Computed values

orthorhombic AgAu2In2 (No. 59) was studied in DFT-r2SCAN, where its electrons per atom (filled shells, In 5p) equals 2.2 and its band centre from the Fermi level (filled shells, In 5p) equals -3.51 eV.

Within DFT-r2SCAN, orthorhombic As2Ca3Rh2 (No. 57) is found to have an electrons per atom (filled shells, Rh 4d) of 8.7, a band centre from the Fermi level (filled shells, Rh 4d) of -2.49 eV, an electrons per atom (filled shells, As 4s) of 1.7, a band centre from the Fermi level (filled shells, As 4s) of -11.53 eV, an electrons per atom (filled shells, As 4p) of 4.3 and a band centre from the Fermi level (filled shells, As 4p) of -3.55 eV.

orthorhombic Ir3Zn (No. 44) was studied in DFT-r2SCAN, where its electrons per atom (filled shells, Ir 5d) equals 8.0, its band centre from the Fermi level (filled shells, Ir 5d) equals -3.55 eV, its electrons per atom (filled shells, Zn 3d) equals 10 and its band centre from the Fermi level (filled shells, Zn 3d) equals -7.47 eV.

Within DFT-r2SCAN, M-type gadolinium tantalate (No. 15) is found to have an electrons per atom (filled shells, O 2p) of 4.9 and a band centre from the valence band top (filled shells, O 2p) of -2.12 eV.

Within DFT-r2SCAN, monoclinic Pt5Rh5W2 (No. 12) is found to have an electrons per atom (filled shells, W 5d) of 4.7, a band centre from the Fermi level (filled shells, W 5d) of -3.82 eV, an electrons per atom (filled shells, Rh 4d) of 8.2, a band centre from the Fermi level (filled shells, Rh 4d) of -2.93 eV, an electrons per atom (filled shells, Pt 5d) of 8.8 and a band centre from the Fermi level (filled shells, Pt 5d) of -4.17 eV.

monoclinic LaO12Y7 (No. 15) was studied in DFT-r2SCAN, where its electrons per atom (filled shells, La 5d) equals 1.2, its band centre from the valence band top (filled shells, La 5d) equals -1.96 eV, its electrons per atom (filled shells, La 4f) equals 0.3, its band centre from the valence band top (filled shells, La 4f) equals -0.86 eV, its electrons per atom (filled shells, Y 4d) equals 1.2 and its band centre from the valence band top (filled shells, Y 4d) equals -1.89 eV.

YCmO4 (R-3m) was studied in DFT-r2SCAN, where its electrons per atom (filled shells, O 2p) equals 4.7 and its band centre from the Fermi level (filled shells, O 2p) equals -2.47 eV.

Within DFT-r2SCAN, rhombohedral GdO13Pb4Sb3 (No. 160) is found to have an electrons per atom (filled shells, Gd 4f) of 7.1, a band centre from the valence band top (filled shells, Gd 4f) of -2.02 eV, an electrons per atom (filled shells, Sb 5s) of 0.7, a band centre from the valence band top (filled shells, Sb 5s) of -8.22 eV, an electrons per atom (filled shells, Sb 5p) of 1.1 and a band centre from the valence band top (filled shells, Sb 5p) of -4.77 eV.

orthorhombic CoCrNi (No. 44) was studied in DFT-r2SCAN, where its electrons per atom (filled shells, Cr 3d) equals 5.1, its band centre from the Fermi level (filled shells, Cr 3d) equals -2.31 eV, its electrons per atom (filled shells, Co 3d) equals 7.7, its band centre from the Fermi level (filled shells, Co 3d) equals -2.51 eV, its electrons per atom (filled shells, Ni 3d) equals 8.8 and its band centre from the Fermi level (filled shells, Ni 3d) equals -2.21 eV.

Within r2SCAN+rVV10, triclinic C24H42As2Cl2Pd (No. 2) is found to have an electrons per atom (filled shells, Pd 4d) of 9.0, a band centre from the valence band top (filled shells, Pd 4d) of -1.61 eV, an electrons per atom (filled shells, C 2p) of 3.3, an electrons per atom (filled shells, As 4s) of 1.4, a band centre from the valence band top (filled shells, As 4s) of -10.62 eV and an electrons per atom (filled shells, As 4p) of 2.8.

Within DFT-r2SCAN, Hf6SnSb2 (P-62m) is found to have an electrons per atom (filled shells, Sb 5s) of 1.4, a band centre from the Fermi level (filled shells, Sb 5s) of -10.92 eV, an electrons per atom (filled shells, Sb 5p) of 3.6 and a band centre from the Fermi level (filled shells, Sb 5p) of -4.31 eV.

tetragonal CuRu4Ti5 (No. 123) was studied in DFT-r2SCAN, where its electrons per atom (filled shells, Ti 3d) equals 2.8, its band centre from the Fermi level (filled shells, Ti 3d) equals -2.51 eV, its electrons per atom (filled shells, Ru 4d) equals 7.4, its band centre from the Fermi level (filled shells, Ru 4d) equals -3.01 eV, its electrons per atom (filled shells, Cu 3d) equals 9.6 and its band centre from the Fermi level (filled shells, Cu 3d) equals -3.44 eV.